B2 RuAl by LDA (remark: without LO-TO splitting) -> highest phonon wavenumber at q = 0 (without LO–TO splitting) 327 cm⁻¹
orthorhombic Ga<sub>2</sub>AlSb<sub>3</sub> (Imm2) by PBEsol -> longest Al–X distance (X = first-shell neighbor) 2.671 Å
rhombohedral KNbO<sub>3</sub>, at 2 GPa by PBEsol -> relative volume change -1.396 %
monoclinic Al<sub>2</sub>B<sub>3</sub>N<sub>3</sub>P<sub>2</sub> (Cm), at 5 GPa by r2SCAN -> electron effective mass m* 0.46 m_e
orthorhombic ordered MoS<sub>1.5</sub>Se<sub>0.5</sub> (Pmm2), biaxial ε<sub>∥</sub> = +3.6%, (010) plane by PET-OMat-S+D3(BJ) (machine-learned potential) -> strain energy 34.30 meV per atom, average in-plane stress (σ<sub>xx</sub> + σ<sub>yy</sub>)/2 (tensile > 0) 8.135 GPa
Mn2CoNi5 (Pmmm) by SCAN -> total magnetic moment per atom 1.52 Bohr magnetons per atom
graphite (C) (P63/mmc), +1% biaxial strain in the (0001) plane by rVV10 -> a 2.495 Å, theoretical density 2.193 g/cm^3, mean distance to the closest neighbouring atom 1.441 Å, distance from carbon to the closest atom in its first coordination shell 1.441 Å, longest C–X distance (X = first-shell neighbor) 1.441 Å, strain perpendicular to the (0001) plane 0.239 % [lab value: unstrained C (graphite 2H, P63/mmc): a = 2.46, c = 6.7 Å; unstrained C (hexagonal diamond (lonsdaleite, 2H), P63/mmc): density = 3.52 g/cm³ (theoretical density from lattice constants)]
trigonal TiVI<sub>6</sub> (P-31m), under uniaxial strain of +0.5% in the [0001] direction by r2SCAN+rVV10 -> total magnetic moment per atom 0.37 Bohr magnetons per atom